Relaxed structures from a DFT study of interstitial B at the C core of the basal 90° Shockley partial in SiC (P63mc)

They can include metastable forms and reference structures, such as a clean host or a free molecule. Learned potentials proposed many of the starting structures, and made any amorphous part.

The defect in the dipole's cell (BC448Si448, charge -1), relaxed in r2SCAN:
897
Lattice="19.5527 -20.1928 -1.5565 17.7566 20.1928 1.5522 0 0 12.3107" pbc="T T T"
C 17.568 -17.967 -0.018
Si 19.357 -17.341 -0.015
C 19.445 -15.449 -0.014
Si 15.933 -14.798 -0.013
Si 21.232 -14.819 -0.014
C 15.967 -12.91 -0.012
C 21.278 -12.917 -0.014
Si 14.204 -12.279 -0.01
Si 19.508 -12.288 -0.013
Si 24.844 -12.301 -0.018
C 14.207 -10.41 -0.01
C 19.522 -10.398 -0.012
C 24.863 -10.392 -0.013
Si 12.433 -9.796 -0.009
Si 17.745 -9.77 -0.011
Si 23.083 -9.751 -0.012
Si 28.432 -9.763 -0.014
C 12.424 -7.928 -0.012
C 17.731 -7.882 -0.01
C 23.081 -7.842 -0.01
C 28.445 -7.832 -0.008
Si 8.889 -7.329 -0.009
Si 14.186 -7.297 -0.01
Si 19.497 -7.244 -0.01
Si 24.862 -7.196 -0.009
Si 30.238 -7.21 -0.016
C 8.899 -5.471 -0.013
C 14.158 -5.43 -0.012
C 19.453 -5.356 -0.01
C 24.837 -5.285 -0.004
C 30.265 -5.291 -0.021
Si 10.676 -4.906 -0.017
Si 5.427 -4.778 -0.001
Si 15.899 -4.76 -0.008
Si 21.214 -4.707 -0.011
Si 32.085 -4.694 -0.012
Si 26.625 -4.618 0.03
C 10.704 -3.093 -0.023
C 5.51 -2.889 0.006
C 15.815 -2.874 -0.009
C 21.106 -2.813 -0.015
C 32.165 -2.787 -0.018
Si 9.029 -2.394 0.037
Si 14.033 -2.273 -0.004
Si 3.788 -2.223 0.004
Si 19.287 -2.201 -0.009
Si 24.65 -2.114 0.01
Si 30.377 -2.11 -0.03
C 13.85 -0.39 0.009
C 3.955 -0.326 0.007
C 19.085 -0.317 -0.012
C 35.999 -0.305 -0.011
Si 12.057 0.186 0.013
C 26.571 -2.684 0.09
Si 27.169 0.539 0.37
C 9.657 -0.582 0.456
C 11.049 -0.612 1.312
Si 25.081 0.538 1.402
C 20.214 -17.977 1.528
Si 22.019 -17.355 1.531
C 22.105 -15.458 1.527
C 16.799 -15.435 1.525
Si 18.576 -14.808 1.524
Si 23.904 -14.838 1.525
C 13.322 -12.886 1.529
C 18.619 -12.914 1.525
C 23.945 -12.928 1.524
Si 16.854 -12.285 1.526
Si 22.172 -12.29 1.525
C 11.55 -10.413 1.532
C 16.862 -10.405 1.528
C 22.19 -10.391 1.527
C 27.537 -10.405 1.525
Si 9.774 -9.802 1.533
Si 15.088 -9.784 1.53
Si 20.409 -9.761 1.528
Si 25.759 -9.75 1.526
C 9.772 -7.938 1.528
C 15.074 -7.906 1.53
C 20.398 -7.864 1.529
C 25.766 -7.829 1.53
Si 11.545 -7.337 1.535
Si 16.835 -7.265 1.529
Si 22.172 -7.224 1.529
Si 27.553 -7.188 1.535
C 11.539 -5.487 1.536
C 6.278 -5.426 1.534
C 16.794 -5.388 1.529
C 22.13 -5.331 1.53
C 27.563 -5.268 1.546
Si 8.052 -4.835 1.533
Si 13.282 -4.818 1.532
Si 18.543 -4.732 1.53
Si 23.901 -4.674 1.532
Si 29.389 -4.658 1.532
C 8.108 -2.964 1.537
C 13.243 -2.952 1.531
C 2.895 -2.856 1.542
C 18.441 -2.843 1.528
C 23.788 -2.781 1.534
C 29.458 -2.76 1.532
Si 11.49 -2.407 1.512
Si 6.413 -2.257 1.53
Si 16.637 -2.228 1.54
Si 21.951 -2.175 1.53
Si 33.118 -2.177 1.525
C 6.601 -0.363 1.519
C 1.327 -0.312 1.544
C 16.439 -0.347 1.537
C 21.706 -0.293 1.527
C 33.354 -0.284 1.498
Si 8.413 0.24 1.538
Si 3.127 0.313 1.549
Si 19.904 0.324 1.536
Si 35.153 0.334 1.52
Si 29.923 0.393 1.522
C 8.724 2.123 1.485
C 14.355 2.135 1.545
C 3.322 2.205 1.542
C 19.723 2.217 1.538
C 24.908 2.389 1.55
Si 10.615 2.672 1.511
Si 5.141 2.82 1.535
Si 16.125 2.793 1.545
Si 21.464 2.865 1.538
Si 31.851 2.892 1.542
C 10.622 4.611 1.524
C 5.224 4.716 1.535
C 16.048 4.69 1.54
C 21.391 4.751 1.545
C 31.915 4.777 1.542
Si 7.033 5.322 1.52
Si 12.424 5.261 1.539
Si 17.819 5.342 1.543
Si 28.42 5.459 1.549
C 7.066 7.241 1.532
C 12.422 7.194 1.541
C 17.788 7.242 1.544
C 28.422 7.323 1.546
Si 10.643 7.841 1.538
Si 15.998 7.85 1.545
Si 21.338 7.892 1.547
C 10.654 9.765 1.542
C 16.003 9.752 1.547
C 21.331 9.773 1.547
C 26.644 9.782 1.548
Si 14.226 10.39 1.545
Si 19.559 10.399 1.546
Si 24.87 10.397 1.548
C 14.254 12.301 1.547
C 19.58 12.292 1.547
C 24.873 12.268 1.548
Si 16.043 12.924 1.548
Si 21.357 12.914 1.548
C 16.1 14.821 1.549
Si 16.256 17.992 1.549
Si 27.665 -2.093 1.606
Si 14.588 0.23 1.593
C 30.077 2.287 1.557
Si 26.658 2.994 1.601
C 26.66 4.849 1.575
Si 23.141 5.408 1.552
C 23.116 7.289 1.551
Si 26.648 7.921 1.553
C 21.404 14.798 1.55
Si 17.897 15.45 1.55
C 18.006 17.348 1.553
C 28.155 -0.24 1.736
Si 24.692 -2.118 3.042
C 30.817 -0.251 3.013
C 24.419 -0.235 2.998
Si 22.561 0.361 3.045
Si 32.558 0.358 3.049
Si 7.857 2.778 3.049
C 17.562 -17.966 3.062
Si 19.352 -17.339 3.064
C 19.441 -15.447 3.064
Si 15.943 -14.784 3.065
Si 21.229 -14.817 3.063
C 15.974 -12.902 3.066
C 21.276 -12.916 3.063
Si 14.206 -12.282 3.069
Si 19.506 -12.287 3.065
Si 24.845 -12.299 3.062
C 14.209 -10.412 3.07
C 19.521 -10.397 3.067
C 24.864 -10.39 3.065
Si 12.436 -9.801 3.071
Si 17.743 -9.771 3.068
Si 23.083 -9.751 3.066
Si 28.433 -9.76 3.066
C 12.429 -7.939 3.071
C 17.728 -7.882 3.07
C 23.081 -7.842 3.067
C 28.445 -7.83 3.075
Si 8.896 -7.333 3.067
Si 14.186 -7.296 3.072
Si 19.496 -7.244 3.069
Si 24.863 -7.197 3.068
Si 30.238 -7.209 3.076
C 8.907 -5.476 3.062
C 14.159 -5.429 3.074
C 19.449 -5.358 3.07
C 24.84 -5.288 3.068
C 30.267 -5.292 3.083
Si 10.665 -4.86 3.073
Si 5.432 -4.774 3.072
Si 15.9 -4.761 3.072
Si 21.21 -4.709 3.069
Si 32.092 -4.701 3.074
Si 26.628 -4.62 3.075
C 10.678 -3.002 3.077
C 5.525 -2.88 3.073
C 15.813 -2.89 3.074
C 21.098 -2.818 3.068
C 32.184 -2.806 3.077
C 26.58 -2.688 3.077
Si 8.976 -2.295 3.059
Si 14.022 -2.251 3.078
Si 3.799 -2.223 3.079
Si 19.28 -2.204 3.07
Si 30.415 -2.114 3.068
C 9.085 -0.408 3.055
C 13.785 -0.447 3.082
C 3.983 -0.327 3.085
C 19.065 -0.321 3.067
C 35.991 -0.303 3.071
Si 10.952 0.121 3.097
Si 0.491 0.324 3.086
Si 5.791 0.282 3.089
Si 17.255 0.292 3.076
C 11.462 2.017 3.069
C 6.017 2.173 3.076
C 17.062 2.189 3.074
C 22.354 2.248 3.078
C 32.702 2.252 3.074
C 27.521 2.378 3.147
Si 13.352 2.648 3.073
Si 18.813 2.834 3.074
Si 24.067 2.933 3.1
Si 34.476 2.869 3.073
Si 29.271 2.998 3.092
C 13.318 4.603 3.075
C 7.915 4.68 3.063
C 18.731 4.724 3.078
C 24.026 4.805 3.101
C 29.294 4.85 3.083
Si 9.731 5.271 3.07
Si 15.114 5.286 3.077
Si 20.49 5.373 3.082
Si 25.777 5.449 3.108
Si 31.064 5.434 3.081
C 9.745 7.204 3.077
C 15.1 7.207 3.08
C 20.458 7.264 3.084
C 25.767 7.316 3.095
Si 13.317 7.837 3.079
Si 7.969 7.867 3.075
Si 18.675 7.873 3.082
Si 23.991 7.912 3.09
Si 29.307 7.918 3.085
C 13.327 9.752 3.082
C 18.672 9.764 3.084
C 23.986 9.78 3.086
Si 11.551 10.41 3.081
Si 16.897 10.392 3.083
Si 22.215 10.403 3.086
C 11.571 12.338 3.085
C 16.923 12.294 3.085
C 22.228 12.286 3.087
Si 13.369 12.944 3.084
Si 18.706 12.921 3.086
Si 24.003 12.893 3.086
C 13.415 14.846 3.085
C 18.762 14.812 3.088
Si 20.549 15.442 3.089
Si 15.226 15.463 3.087
C 15.329 17.363 3.086
Si 18.912 17.984 3.093
Si 27.873 0.565 3.441
Si 29.966 0.539 4.47
C 20.212 -17.976 4.6
Si 22.015 -17.351 4.604
C 22.102 -15.456 4.601
C 16.795 -15.437 4.603
Si 18.573 -14.809 4.603
Si 23.901 -14.835 4.6
C 13.32 -12.894 4.608
C 18.618 -12.914 4.604
C 23.943 -12.925 4.6
Si 16.853 -12.284 4.606
Si 22.171 -12.288 4.602
C 11.551 -10.415 4.611
C 16.862 -10.404 4.608
C 22.189 -10.389 4.604
C 27.537 -10.402 4.604
Si 9.776 -9.806 4.61
Si 15.087 -9.782 4.609
Si 20.409 -9.76 4.605
Si 25.76 -9.747 4.604
C 9.775 -7.946 4.604
C 15.073 -7.904 4.612
C 20.4 -7.862 4.607
C 25.764 -7.825 4.608
Si 11.544 -7.334 4.607
Si 16.834 -7.264 4.61
Si 22.175 -7.221 4.606
Si 27.548 -7.177 4.613
C 11.535 -5.482 4.608
C 6.277 -5.435 4.606
C 16.792 -5.386 4.613
C 22.137 -5.325 4.607
C 27.54 -5.243 4.625
Si 8.051 -4.843 4.593
Si 13.273 -4.807 4.613
Si 18.541 -4.731 4.609
Si 23.912 -4.667 4.605
Si 29.344 -4.607 4.608
C 8.105 -2.977 4.569
C 2.899 -2.854 4.617
C 13.222 -2.935 4.622
C 18.436 -2.842 4.611
C 23.822 -2.765 4.597
C 29.341 -2.633 4.604
Si 6.416 -2.268 4.616
Si 16.632 -2.226 4.607
Si 21.963 -2.172 4.599
Si 33.129 -2.178 4.607
C 1.354 -0.313 4.627
C 16.427 -0.345 4.617
C 21.708 -0.293 4.575
C 33.355 -0.285 4.604
Si 8.387 0.246 4.552
Si 14.57 0.233 4.574
Si 3.175 0.308 4.644
Si 19.905 0.324 4.593
Si 35.151 0.336 4.612
Si 25.122 0.389 4.598
C 8.735 2.128 4.591
C 14.362 2.139 4.602
C 3.341 2.2 4.631
C 19.719 2.218 4.61
C 24.955 2.288 4.631
C 30.135 2.39 4.62
Si 10.623 2.685 4.616
Si 5.168 2.802 4.636
Si 16.129 2.794 4.604
Si 21.457 2.866 4.613
Si 31.884 2.935 4.615
C 10.627 4.621 4.618
C 5.233 4.707 4.623
C 16.051 4.692 4.613
C 21.388 4.753 4.619
C 31.934 4.806 4.618
Si 7.04 5.322 4.614
Si 12.43 5.268 4.612
Si 17.821 5.343 4.615
Si 23.134 5.421 4.627
Si 28.421 5.448 4.632
C 7.067 7.242 4.616
C 12.425 7.199 4.618
C 17.789 7.243 4.619
C 23.112 7.296 4.627
C 28.423 7.316 4.626
Si 10.645 7.846 4.615
Si 16.001 7.852 4.616
Si 21.335 7.895 4.623
Si 26.649 7.919 4.631
C 10.655 9.768 4.62
C 16.003 9.754 4.619
C 21.329 9.775 4.623
C 26.645 9.779 4.625
Si 14.227 10.393 4.619
Si 19.559 10.4 4.622
Si 24.871 10.396 4.625
C 14.253 12.304 4.622
C 19.58 12.294 4.624
C 24.876 12.268 4.623
Si 16.043 12.926 4.623
Si 21.358 12.915 4.625
C 16.1 14.822 4.625
C 21.407 14.802 4.626
Si 17.897 15.452 4.627
C 18.005 17.351 4.63
Si 16.253 17.993 4.627
Si 11.46 -2.379 4.655
Si 27.385 -2.064 4.672
C 6.602 -0.37 4.652
Si 26.664 2.975 4.675
C 26.658 4.836 4.65
C 26.897 -0.232 4.799
C 10.962 -0.579 4.924
C 9.482 -0.567 5.745
C 17.564 -17.967 6.135
Si 19.351 -17.34 6.137
C 19.441 -15.447 6.14
Si 15.932 -14.798 6.142
Si 21.227 -14.816 6.139
C 15.967 -12.91 6.144
C 21.275 -12.915 6.14
Si 14.203 -12.28 6.146
Si 19.506 -12.286 6.142
Si 24.844 -12.297 6.138
C 14.207 -10.41 6.147
C 19.521 -10.397 6.144
C 24.863 -10.388 6.142
Si 17.744 -9.769 6.146
Si 28.433 -9.758 6.142
Si 23.083 -9.75 6.143
C 17.731 -7.881 6.147
C 23.081 -7.841 6.145
C 28.445 -7.829 6.148
Si 8.892 -7.345 6.14
Si 19.498 -7.243 6.146
Si 24.862 -7.195 6.147
Si 30.238 -7.208 6.139
C 8.904 -5.499 6.128
C 19.453 -5.356 6.146
C 30.265 -5.29 6.134
Si 5.423 -4.796 6.143
Si 15.894 -4.756 6.15
Si 21.214 -4.706 6.145
Si 32.085 -4.694 6.143
C 5.505 -2.911 6.138
C 21.106 -2.812 6.141
C 32.165 -2.787 6.137
Si 8.995 -2.384 6.074
Si 19.286 -2.2 6.143
Si 30.377 -2.11 6.125
C 19.082 -0.316 6.143
C 24.24 -0.26 6.102
C 36.004 -0.305 6.142
C 30.637 -0.218 6.076
Si 17.263 0.301 6.142
Si 22.496 0.352 6.125
Si 32.489 0.368 6.12
C 11.673 2.119 6.135
C 17.062 2.196 6.147
C 22.344 2.248 6.148
Si 7.926 2.758 6.149
Si 13.455 2.774 6.137
Si 18.816 2.836 6.149
Si 12.433 -9.796 6.15
C 12.423 -7.928 6.152
Si 14.183 -7.291 6.151
C 14.152 -5.419 6.155
C 24.837 -5.284 6.151
Si 10.667 -4.894 6.158
Si 26.625 -4.617 6.186
C 10.677 -3.072 6.176
C 15.803 -2.868 6.154
C 26.571 -2.683 6.245
Si 14.017 -2.262 6.156
Si 3.8 -2.229 6.161
Si 24.65 -2.114 6.165
C 13.804 -0.381 6.161
C 4.039 -0.334 6.205
Si 12.006 0.22 6.2
Si 0.49 0.324 6.155
Si 5.906 0.257 6.245
C 6.069 2.159 6.188
C 32.689 2.254 6.152
C 27.51 2.356 6.226
Si 24.061 2.938 6.153
Si 29.263 2.947 6.175
Si 34.47 2.866 6.153
C 7.934 4.674 6.154
C 13.37 4.675 6.151
C 18.733 4.726 6.155
C 24.023 4.807 6.159
C 29.288 4.819 6.169
Si 9.745 5.289 6.155
Si 15.147 5.323 6.152
Si 20.492 5.373 6.158
Si 25.777 5.447 6.182
Si 31.058 5.423 6.159
C 9.749 7.216 6.156
C 15.117 7.23 6.158
C 20.459 7.264 6.161
C 25.766 7.314 6.172
Si 13.327 7.847 6.153
Si 7.97 7.873 6.155
Si 18.676 7.875 6.158
Si 23.991 7.91 6.167
Si 29.308 7.918 6.163
C 13.331 9.757 6.157
C 18.672 9.765 6.16
C 23.985 9.778 6.163
Si 11.554 10.409 6.159
Si 16.896 10.393 6.159
Si 22.214 10.4 6.162
C 11.577 12.328 6.163
C 16.922 12.294 6.161
C 22.226 12.283 6.163
Si 13.372 12.942 6.164
Si 18.705 12.921 6.163
Si 24.002 12.887 6.161
C 13.422 14.843 6.167
C 18.762 14.812 6.165
Si 20.55 15.442 6.166
Si 15.229 15.462 6.165
C 15.336 17.361 6.167
Si 18.918 17.984 6.17
Si 27.169 0.539 6.525
Si 9.46 0.217 7.448
C 8.077 -3.03 7.594
Si 25.081 0.538 7.557
C 8.968 2.118 7.614
C 20.206 -17.977 7.676
Si 22.009 -17.35 7.675
C 22.099 -15.455 7.676
C 16.798 -15.435 7.68
Si 18.574 -14.808 7.679
Si 23.898 -14.832 7.671
C 13.322 -12.887 7.685
C 18.619 -12.914 7.681
C 23.942 -12.924 7.675
Si 16.853 -12.285 7.682
Si 22.17 -12.287 7.679
C 11.548 -10.414 7.689
C 16.862 -10.404 7.683
C 22.189 -10.389 7.682
C 27.539 -10.402 7.68
Si 9.774 -9.801 7.691
Si 15.088 -9.783 7.685
Si 20.408 -9.76 7.683
Si 25.76 -9.749 7.681
C 9.77 -7.935 7.689
C 15.075 -7.904 7.686
C 20.399 -7.863 7.685
C 25.766 -7.828 7.685
Si 11.542 -7.328 7.695
Si 16.835 -7.263 7.685
Si 22.173 -7.224 7.684
Si 27.553 -7.186 7.691
C 11.529 -5.473 7.703
C 6.265 -5.446 7.685
C 16.794 -5.381 7.686
C 22.131 -5.33 7.685
C 27.563 -5.267 7.702
Si 8.042 -4.87 7.652
Si 13.264 -4.794 7.692
Si 18.544 -4.73 7.685
Si 23.901 -4.674 7.688
Si 29.389 -4.657 7.688
C 2.897 -2.865 7.695
C 13.2 -2.908 7.701
C 18.441 -2.839 7.684
C 23.788 -2.78 7.689
C 29.458 -2.76 7.687
Si 6.38 -2.35 7.688
Si 11.432 -2.308 7.695
Si 16.641 -2.223 7.686
Si 21.952 -2.174 7.684
Si 33.117 -2.177 7.679
C 1.33 -0.314 7.693
C 16.44 -0.339 7.688
C 21.706 -0.292 7.681
C 33.352 -0.284 7.65
Si 3.134 0.31 7.702
Si 14.631 0.277 7.691
Si 19.905 0.327 7.687
Si 35.15 0.334 7.67
Si 29.923 0.393 7.678
C 3.328 2.204 7.698
C 14.388 2.172 7.689
C 19.722 2.22 7.69
C 30.077 2.287 7.712
C 24.907 2.39 7.705
Si 5.156 2.812 7.695
Si 10.759 2.763 7.677
Si 16.153 2.815 7.689
Si 21.463 2.867 7.691
Si 31.85 2.891 7.697
C 5.228 4.714 7.692
C 10.682 4.667 7.69
C 16.064 4.709 7.694
C 21.39 4.753 7.699
C 26.659 4.849 7.73
C 31.914 4.776 7.698
Si 7.038 5.328 7.68
Si 12.465 5.31 7.692
Si 17.831 5.352 7.695
Si 23.141 5.408 7.707
Si 28.42 5.459 7.704
C 7.065 7.246 7.691
C 12.438 7.223 7.696
C 17.795 7.249 7.698
C 23.116 7.289 7.706
C 28.422 7.322 7.701
Si 10.65 7.852 7.696
Si 16.007 7.863 7.697
Si 21.338 7.892 7.701
Si 26.648 7.92 7.709
C 10.656 9.772 7.699
C 16.006 9.76 7.699
C 21.33 9.771 7.7
C 26.644 9.781 7.704
Si 14.228 10.394 7.699
Si 19.558 10.398 7.7
Si 24.869 10.393 7.702
C 14.254 12.303 7.702
C 19.577 12.29 7.701
C 24.871 12.262 7.7
Si 16.044 12.925 7.702
Si 21.354 12.908 7.702
C 16.101 14.821 7.704
C 21.4 14.791 7.702
Si 17.899 15.45 7.704
C 18.008 17.347 7.707
Si 16.258 17.992 7.704
Si 27.665 -2.093 7.761
C 11.227 -0.416 7.761
Si 26.657 2.994 7.756
C 6.723 -0.508 7.86
C 28.155 -0.239 7.891
C 8.215 -0.503 8.586
Si 8.824 -2.316 9.123
Si 7.929 2.735 9.149
C 17.562 -17.967 9.216
Si 19.35 -17.34 9.217
C 19.44 -15.447 9.218
Si 15.943 -14.785 9.22
Si 21.227 -14.816 9.216
C 15.974 -12.902 9.222
C 21.275 -12.916 9.218
Si 14.206 -12.282 9.225
Si 19.506 -12.287 9.22
Si 24.845 -12.301 9.213
C 14.209 -10.413 9.225
C 19.521 -10.397 9.222
C 24.864 -10.391 9.219
Si 12.436 -9.8 9.226
Si 17.744 -9.771 9.223
Si 23.083 -9.751 9.221
Si 28.433 -9.759 9.222
C 12.43 -7.937 9.224
C 17.73 -7.881 9.224
C 23.081 -7.842 9.223
C 28.445 -7.83 9.23
Si 8.889 -7.322 9.226
Si 14.187 -7.293 9.223
Si 19.497 -7.244 9.223
Si 24.863 -7.197 9.224
Si 30.238 -7.209 9.232
C 8.888 -5.459 9.219
C 14.158 -5.421 9.221
C 19.451 -5.357 9.224
C 24.84 -5.288 9.224
C 30.267 -5.291 9.239
Si 5.423 -4.801 9.235
Si 10.636 -4.826 9.217
Si 15.898 -4.755 9.224
Si 21.212 -4.708 9.223
Si 32.092 -4.701 9.229
Si 26.628 -4.62 9.231
C 5.512 -2.923 9.246
C 10.592 -2.933 9.219
C 15.812 -2.866 9.225
C 21.099 -2.817 9.222
C 32.185 -2.806 9.232
C 26.58 -2.688 9.233
Si 14.03 -2.253 9.229
Si 3.791 -2.24 9.236
Si 19.284 -2.202 9.224
Si 24.692 -2.118 9.198
Si 30.415 -2.114 9.224
C 13.825 -0.367 9.242
C 3.948 -0.34 9.242
C 19.069 -0.318 9.219
C 30.816 -0.251 9.168
C 35.983 -0.304 9.219
C 24.419 -0.235 9.154
Si 0.477 0.323 9.23
Si 17.269 0.305 9.226
Si 22.561 0.362 9.2
Si 32.558 0.358 9.204
C 6.043 2.148 9.211
C 11.685 2.121 9.235
C 17.069 2.199 9.23
C 22.352 2.249 9.233
C 32.702 2.252 9.229
Si 13.465 2.782 9.238
Si 18.821 2.841 9.23
Si 34.474 2.868 9.227
Si 29.271 2.998 9.247
C 7.936 4.658 9.194
C 13.376 4.681 9.233
C 18.736 4.73 9.234
C 29.294 4.85 9.239
Si 9.749 5.278 9.224
Si 15.153 5.33 9.235
Si 20.494 5.375 9.238
Si 31.064 5.434 9.237
C 9.749 7.21 9.233
C 15.119 7.235 9.237
C 20.46 7.266 9.24
Si 7.971 7.871 9.229
Si 13.328 7.852 9.238
Si 18.678 7.877 9.238
Si 23.991 7.911 9.245
Si 29.307 7.918 9.241
C 13.33 9.761 9.24
C 18.672 9.766 9.24
C 23.985 9.779 9.242
Si 11.552 10.414 9.239
Si 16.897 10.394 9.239
Si 22.212 10.398 9.241
C 11.571 12.34 9.241
C 16.922 12.295 9.241
C 22.222 12.278 9.241
Si 13.369 12.945 9.24
Si 18.704 12.919 9.242
Si 23.996 12.88 9.239
C 13.416 14.847 9.24
C 18.761 14.809 9.243
Si 20.549 15.434 9.243
Si 15.226 15.463 9.242
C 15.329 17.362 9.24
Si 18.915 17.981 9.245
Si 12.004 0.223 9.262
Si 5.741 0.253 9.257
C 27.521 2.377 9.303
Si 24.066 2.933 9.255
C 24.025 4.806 9.257
Si 25.777 5.449 9.264
C 25.767 7.316 9.251
Si 27.873 0.565 9.596
Si 8.284 0.225 10.332
Si 29.966 0.539 10.625
Si 23.901 -14.835 10.748
C 11.532 -5.473 10.74
C 21.708 -0.292 10.73
C 8.761 2.099 10.696
Si 7.04 5.312 10.745
C 20.211 -17.977 10.754
Si 22.013 -17.351 10.753
C 22.103 -15.456 10.753
C 16.797 -15.438 10.759
Si 18.575 -14.81 10.759
C 13.319 -12.893 10.763
C 18.619 -12.915 10.76
C 23.944 -12.927 10.752
Si 16.854 -12.285 10.761
Si 22.171 -12.289 10.756
C 11.549 -10.412 10.764
C 16.862 -10.405 10.763
C 22.19 -10.39 10.759
C 27.536 -10.407 10.757
Si 9.774 -9.799 10.766
Si 15.088 -9.783 10.762
Si 20.41 -9.76 10.761
Si 25.76 -9.75 10.759
C 9.771 -7.933 10.762
C 15.075 -7.904 10.761
C 20.4 -7.862 10.762
C 25.764 -7.827 10.763
Si 11.543 -7.329 10.752
Si 16.836 -7.264 10.762
Si 22.175 -7.221 10.762
Si 27.548 -7.178 10.769
C 6.28 -5.426 10.772
C 16.794 -5.383 10.762
C 22.137 -5.325 10.762
C 27.54 -5.244 10.781
Si 8.049 -4.812 10.763
Si 13.276 -4.812 10.759
Si 18.544 -4.731 10.763
Si 23.912 -4.667 10.761
Si 29.344 -4.607 10.764
C 2.893 -2.86 10.774
C 8.107 -2.912 10.771
C 13.229 -2.938 10.756
C 18.441 -2.841 10.763
C 23.822 -2.765 10.752
C 29.341 -2.633 10.759
Si 11.471 -2.372 10.761
Si 6.391 -2.265 10.786
Si 16.644 -2.225 10.766
Si 21.964 -2.172 10.755
Si 33.128 -2.178 10.762
Si 27.385 -2.064 10.828
C 11.31 -0.507 10.789
C 6.555 -0.375 10.806
C 1.319 -0.314 10.771
C 16.451 -0.341 10.768
C 33.354 -0.285 10.759
Si 3.117 0.311 10.779
Si 14.646 0.273 10.782
Si 19.906 0.326 10.75
Si 35.149 0.335 10.766
Si 25.121 0.389 10.754
C 3.324 2.203 10.765
C 14.393 2.169 10.778
C 19.719 2.219 10.768
C 24.954 2.288 10.787
C 30.135 2.389 10.776
Si 10.682 2.663 10.756
Si 5.151 2.813 10.753
Si 16.155 2.814 10.776
Si 21.458 2.867 10.771
Si 31.885 2.934 10.771
Si 26.664 2.975 10.83
C 10.64 4.608 10.765
C 5.227 4.712 10.758
C 16.064 4.707 10.774
C 21.388 4.754 10.777
C 26.657 4.836 10.806
C 31.934 4.806 10.773
Si 12.44 5.28 10.771
Si 17.831 5.351 10.776
Si 23.135 5.421 10.784
Si 28.42 5.448 10.788
C 7.067 7.236 10.762
C 12.426 7.205 10.772
C 17.794 7.249 10.777
C 23.112 7.297 10.784
C 28.422 7.316 10.782
Si 10.645 7.848 10.772
Si 16.007 7.861 10.778
Si 21.336 7.895 10.781
Si 26.649 7.921 10.787
C 10.655 9.769 10.776
C 16.005 9.759 10.779
C 21.329 9.774 10.781
C 26.644 9.781 10.782
Si 14.227 10.395 10.779
Si 19.557 10.398 10.78
Si 24.87 10.397 10.782
C 14.253 12.305 10.78
C 19.577 12.29 10.781
C 24.873 12.27 10.78
Si 16.043 12.925 10.78
Si 21.353 12.907 10.781
C 16.1 14.821 10.781
C 21.4 14.788 10.783
Si 17.897 15.45 10.782
C 18.004 17.348 10.782
Si 16.251 17.992 10.78
C 26.897 -0.232 10.954
B 9.858 -0.361 11.285
C 30.639 -0.218 12.233
C 24.24 -0.26 12.257
Si 0.483 0.324 12.312
Si 5.76 0.293 12.321
Si 17.268 0.299 12.315
Si 22.496 0.352 12.281
Si 32.491 0.368 12.277
C 11.649 2.081 12.31
C 6.004 2.178 12.298
C 17.063 2.193 12.315
C 22.344 2.248 12.305
C 32.69 2.253 12.308
Si 7.853 2.747 12.254
Si 13.437 2.762 12.317
Si 18.816 2.835 12.313
Si 24.061 2.937 12.309
Si 29.263 2.947 12.33
Si 34.472 2.865 12.31
C 7.917 4.663 12.282
C 13.359 4.663 12.31
C 18.733 4.726 12.315
C 24.023 4.807 12.315
C 29.288 4.819 12.324
Si 9.731 5.268 12.297
Si 15.14 5.317 12.313
Si 20.492 5.373 12.317
Si 25.777 5.447 12.338
Si 31.058 5.423 12.315
C 9.745 7.203 12.307
C 15.112 7.225 12.313
C 20.459 7.264 12.319
C 25.766 7.314 12.327
Si 13.321 7.838 12.315
Si 7.969 7.865 12.305
Si 18.676 7.874 12.319
Si 23.991 7.911 12.323
Si 29.307 7.92 12.318
C 13.329 9.751 12.316
C 18.672 9.764 12.319
C 23.986 9.78 12.32
Si 11.554 10.406 12.316
Si 16.896 10.392 12.319
Si 22.215 10.402 12.319
C 11.577 12.327 12.319
C 16.922 12.293 12.32
C 22.228 12.286 12.32
Si 13.372 12.942 12.32
Si 18.704 12.919 12.32
Si 24.005 12.893 12.321
C 13.421 14.843 12.323
C 18.76 14.811 12.321
Si 20.547 15.437 12.322
Si 15.229 15.462 12.321
C 15.336 17.361 12.322
Si 18.91 17.982 12.323
C 27.511 2.356 12.382
